DFT results

Task: estimate the HSE06 + transition-state theory with a kT/h prefactor result for a near-interface Si dangling bond with three C neighbours in SiO2 on the polar 4H-SiC surfaces (0.8 Å into the 4H-SiC from interface 1, the Si face, (0001), of 4H-SiC against SiO2, total charge 0, reaction: Si-H + H′2 → Si-H′ + HH′) (remark: one path at one site in one model; an end point may not be fully relaxed; the reactants have a lower arrangement; this method missed its lab check).
Answer: log10 of the zero-point-corrected forward rate per second (at 125 °C) -20.7 and log10 of the zero-point-corrected forward rate per second (at 400 °C) -6.8

Task: estimate the r2SCAN + transition-state theory with a kT/h prefactor result for O vacancy close to the Si(001)/SiO2 interface (5.9 Å into the amorphous SiO2 from interface 1, total charge +1, reaction: Si-H-Si → Si-Si + H on a nearby anion) (remark: one path at one site in one model; not checked against measurements).
Answer: log10 of the zero-point-corrected forward rate per second (at 125 °C) -14.1, log10 of the zero-point-corrected forward rate per second (at 400 °C) -2.8, log10 of the zero-point-corrected reverse rate per second (at 125 °C) -6.5 and log10 of the zero-point-corrected reverse rate per second (at 400 °C) 1.7

Q: What does r2SCAN + transition-state theory with a kT/h prefactor give for a non-defective N atom near the Si3N4/Si(001) interface (0.1 Å into the Si from interface 1, total charge +1, reaction: H in a bond of the channel → H on the interface's N) (remark: one path at one site in one model; not checked against measurements)?
A: The log10 of the zero-point-corrected forward rate per second (at 125 °C) is -0.3 and the log10 of the zero-point-corrected forward rate per second (at 400 °C) is 5.4.

Task: estimate the LC-ωPBE + transition-state theory with a kT/h prefactor result for a Si dangling bond (three O back-bonds) near the interface of nitrided SiO2 on Si0.75Ge0.25(110), the Si0.75Ge0.25 being strained to Si (6.1 Å into the amorphous SiO2 from interface 1, total charge 0, reaction: Si• + HF → Si-F + H) (remark: one path at one site in one model; the released atom ends up bonded, not free; the reactants have a lower arrangement; not checked against measurements).
Answer: log10 of the zero-point-corrected forward rate per second (at 125 °C) 3.0 and log10 of the zero-point-corrected forward rate per second (at 400 °C) 7.3

Q: What does r2SCAN+rVV10 + transition-state theory with a kT/h prefactor give for O vacancy close to the Si(001)/HfSiO4 interface (7.1 Å into the amorphous HfSiO4 from interface 1, the upper (001) face of Si against HfSiO4, total charge 0, reaction: the O vacancy + H2 → 2 H on its cations) (remark: one path at one site in one model; not checked against measurements)?
A: The log10 of the zero-point-corrected forward rate per second (at 125 °C) is 5.1, the log10 of the zero-point-corrected forward rate per second (at 400 °C) is 8.5, the log10 of the zero-point-corrected reverse rate per second (at 125 °C) is -0.7 and the log10 of the zero-point-corrected reverse rate per second (at 400 °C) is 5.1.

Q: What does RPBE + transition-state theory with a kT/h prefactor give for an O vacancy near the interface of Si4O5N2 on Si(001) (1.9 Å into the amorphous Si4O5N2 from interface 1, total charge 0, reaction: Si-Si + HF → Si-F + H-Si) (remark: one path at one site in one model; not checked against measurements)?
A: The log10 of the zero-point-corrected forward rate per second (at 125 °C) is 7.1, the log10 of the zero-point-corrected forward rate per second (at 400 °C) is 9.7, the log10 of the zero-point-corrected reverse rate per second (at 125 °C) is -11.6 and the log10 of the zero-point-corrected reverse rate per second (at 400 °C) is -1.4.

Q: What does HISS + transition-state theory with a kT/h prefactor give for a Si DB (back bonds: 2 Ge, 1 Si) near the HfO2/SiO2/Si0.75Ge0.25(001) interface (Si0.75Ge0.25 pseudomorphic to Si) (0.6 Å into the Si0.75Ge0.25 from interface 4, the lower (001) face of Si0.75Ge0.25 against SiO2, total charge +1, reaction: Si-H → H in one of that atom's back bonds) (remark: one path at one site in one model; a carrier stays in the bands, so the reacting atoms have another charge; the same calculation in HSE06 missed its lab check)?
A: The log10 of the zero-point-corrected forward rate per second (at 125 °C) is -8.3, the log10 of the zero-point-corrected forward rate per second (at 400 °C) is 0.6, the log10 of the zero-point-corrected reverse rate per second (at 125 °C) is 9.5 and the log10 of the zero-point-corrected reverse rate per second (at 400 °C) is 11.1.

Task: estimate the HSE06 + transition-state theory with a kT/h prefactor result for a regular Si-O bond near the interface of SiO2-covered Ge(001) (1.8 Å into the amorphous SiO2 from interface 1, total charge 0, reaction: Si-O + H2 → Si-H + H-O) (remark: one path at one site in one model; may include a change elsewhere in the stack; not checked against measurements).
Answer: log10 of the zero-point-corrected forward rate per second (at 125 °C) -18.0, log10 of the zero-point-corrected forward rate per second (at 400 °C) -5.2, log10 of the zero-point-corrected reverse rate per second (at 125 °C) -1.5 and log10 of the zero-point-corrected reverse rate per second (at 400 °C) 4.6

Task: estimate the HISS + transition-state theory with a kT/h prefactor result for an arsenic dangling bond backed by two Ga atoms and one As atom, near an Al2O3/GaAs(001) (As-terminated) interface (1.2 Å into the GaAs from interface 1, the upper As-terminated (001) face of GaAs against Al2O3, total charge 0, reaction: As-H → bare As + H on a nearby anion) (remark: one path at one site in one model; not checked against measurements).
Answer: log10 of the zero-point-corrected forward rate per second (at 125 °C) -9.5, log10 of the zero-point-corrected forward rate per second (at 400 °C) -0.1, log10 of the zero-point-corrected reverse rate per second (at 125 °C) -0.9 and log10 of the zero-point-corrected reverse rate per second (at 400 °C) 5.0

Task: estimate the HSE06 + transition-state theory with a kT/h prefactor result for an intact Si-O bond near the HfO2/Si interface on the (001) face (0.4 Å into the Si from interface 1, the upper (001) face of Si against HfO2, total charge 0, reaction: Si-O + H2O → Si-OH + H-O) (remark: one path at one site in one model; the bonds that change differ from those named; not checked against measurements).
Answer: log10 of the zero-point-corrected forward rate per second (at 125 °C) -4.0, log10 of the zero-point-corrected forward rate per second (at 400 °C) 3.1, log10 of the zero-point-corrected reverse rate per second (at 125 °C) 2.6 and log10 of the zero-point-corrected reverse rate per second (at 400 °C) 7.1

Task: estimate the r2SCAN+rVV10 + transition-state theory with a kT/h prefactor result for a regular Si–O bond near the SiO2/GaN interface on the polar faces (1.3 Å into the amorphous SiO2 from interface 1, the Ga face, (0001), of GaN against SiO2, total charge 0, reaction: Si-O + NH3 → Si-NH2 + H-O) (remark: one path at one site in one model; not checked against measurements).
Answer: log10 of the zero-point-corrected forward rate per second (at 125 °C) -29.0, log10 of the zero-point-corrected forward rate per second (at 400 °C) -11.6, log10 of the zero-point-corrected reverse rate per second (at 125 °C) -25.0 and log10 of the zero-point-corrected reverse rate per second (at 400 °C) -9.3

Q: What does HSE06 + transition-state theory with a kT/h prefactor give for a Ga dangling bond (backed by three As) near the interface of Al2O3 on In0.5Ga0.5As(110) (1.2 Å into the In0.5Ga0.5As from interface 1, the upper (110) face of In0.5Ga0.5As against Al2O3, total charge +1, reaction: Ga-H + H on an anion → bare Ga + H2) (remark: one path at one site in one model; an end point may not be fully relaxed; not checked against measurements)?
A: The log10 of the zero-point-corrected forward rate per second (at 125 °C) is -2.2 and the log10 of the zero-point-corrected forward rate per second (at 400 °C) is 4.2.

Task: estimate the r2SCAN + transition-state theory with a kT/h prefactor result for a Si dangling bond (backed by two Si and one Ge, a centre of the Pb family) near the interface of SiO2 on Si0.5Ge0.5(001) strained to the silicon lattice (0.9 Å into the Si0.5Ge0.5 from interface 1, total charge 0, reaction: Si-H + H′2 → Si-H′ + HH′) (remark: one path at one site in one model; the same calculation in HSE06 missed its lab check).
Answer: log10 of the zero-point-corrected forward rate per second (at 125 °C) -18.0 and log10 of the zero-point-corrected forward rate per second (at 400 °C) -5.2

Q: What does RPBE + transition-state theory with a kT/h prefactor give for a Ge dangling bond (backed by two Ge and one O) near the interface of Al2O3 on Ge(001) (0.3 Å into the Ge from interface 2, the lower (001) face of Ge against Al2O3, total charge 0, reaction: Ge-H + HF → Ge-F + H2) (remark: one path at one site in one model; the reactants have a lower arrangement; not checked against measurements)?
A: The log10 of the zero-point-corrected forward rate per second (at 125 °C) is -0.7 and the log10 of the zero-point-corrected forward rate per second (at 400 °C) is 5.1.

Q: What does HSE06 + transition-state theory with a kT/h prefactor give for a near-interface Ge dangling bond with three Ge back-bonds at GeO2/Ge(001) (1.5 Å into the Ge from interface 2, total charge 0, reaction: Ge-H + H′2 → Ge-H′ + HH′) (remark: one path at one site in one model; more than one step, with one saddle converged; not checked against measurements)?
A: The log10 of the zero-point-corrected forward rate per second (at 125 °C) is -11.1, the log10 of the zero-point-corrected forward rate per second (at 400 °C) is -1.0, the log10 of the zero-point-corrected reverse rate per second (at 125 °C) is -10.9 and the log10 of the zero-point-corrected reverse rate per second (at 400 °C) is -0.9.

Task: estimate the r2SCAN+rVV10 + transition-state theory with a kT/h prefactor result for O vacancy close to the Si(001)/Al2O3 interface (2.8 Å into the amorphous Al2O3 from interface 1, the upper (001) face of Si against Al2O3, total charge 0, reaction: the O vacancy + H2 → 2 H on its cations) (remark: one path at one site in one model; not checked against measurements).
Answer: log10 of the zero-point-corrected forward rate per second (at 125 °C) 4.4, log10 of the zero-point-corrected forward rate per second (at 400 °C) 8.1, log10 of the zero-point-corrected reverse rate per second (at 125 °C) -9.6 and log10 of the zero-point-corrected reverse rate per second (at 400 °C) -0.2

Task: estimate the r2SCAN + transition-state theory with a kT/h prefactor result for a N3≡Ga• dangling bond near the Al2SiO5/GaN(0001) interface (0.9 Å into the GaN from interface 1, the Ga face, (0001), of GaN against Al2SiO5, total charge 0, reaction: Ga-H + H′2 → Ga-H′ + HH′) (remark: one path at one site in one model; not checked against measurements).
Answer: log10 of the zero-point-corrected forward rate per second (at 125 °C) 1.7, log10 of the zero-point-corrected forward rate per second (at 400 °C) 6.5, log10 of the zero-point-corrected reverse rate per second (at 125 °C) 5.3 and log10 of the zero-point-corrected reverse rate per second (at 400 °C) 8.7

Task: estimate the r2SCAN + transition-state theory with a kT/h prefactor result for oxygen vacancy near the a-Hf0.5Zr0.5O2/a-SiO2 interface (5.4 Å into the amorphous SiO2 from interface 1, total charge 0, reaction: Si-Si + H2 → Si-H + H-Si) (remark: one path at one site in one model; not checked against measurements).
Answer: log10 of the zero-point-corrected forward rate per second (at 125 °C) -30.0 and log10 of the zero-point-corrected forward rate per second (at 400 °C) -12.3

Q: What does r2SCAN + transition-state theory with a kT/h prefactor give for Al2O3/GaN(0001) interface with a nearby oxygen vacancy (1.1 Å into the amorphous Al2O3 from interface 2, the N face, (000-1), of GaN against Al2O3, total charge +2, reaction: among the atoms of H in the O vacancy + H on a nearby anion, a step that breaks N-H, Al-H, Al-O, Al-H and Al-O and forms N-Al, Al-H, Al-H and O-H) (remark: one path at one site in one model; a more direct path may be much lower; not checked against measurements)?
A: The log10 of the zero-point-corrected forward rate per second (at 125 °C) is -0.5, the log10 of the zero-point-corrected forward rate per second (at 400 °C) is 5.2, the log10 of the zero-point-corrected reverse rate per second (at 125 °C) is -2.3 and the log10 of the zero-point-corrected reverse rate per second (at 400 °C) is 4.1.

Task: estimate the RPBE + transition-state theory with a kT/h prefactor result for a near-interface N dangling bond with mixed back bonds (two Al, one Ga) for SiO2 on polar-oriented Al0.25Ga0.75N (0.8 Å into the Al0.25Ga0.75N from interface 2, the N face, (000-1), of Al0.25Ga0.75N against SiO2, total charge 0, reaction: N-H → bare N + H on a nearby anion) (remark: one path at one site in one model; no saddle lies above both ends; not checked against measurements).
Answer: log10 of the zero-point-corrected forward rate per second (at 125 °C) 0.6 and log10 of the zero-point-corrected forward rate per second (at 400 °C) 5.9

Task: estimate the HISS + transition-state theory with a kT/h prefactor result for Ge DB with Ge_2O backbonding near the HfO2/Ge(001) interface (0.4 Å into the Ge from interface 2, the lower (001) face of Ge against HfO2, total charge -1, reaction: Ge-H + H in a bond of the channel → bare Ge + H2) (remark: one path at one site in one model; the bonds that change differ from those named; may include a change elsewhere in the stack; the reactants have a lower arrangement; not checked against measurements).
Answer: log10 of the zero-point-corrected forward rate per second (at 125 °C) 2.5 and log10 of the zero-point-corrected forward rate per second (at 400 °C) 7.0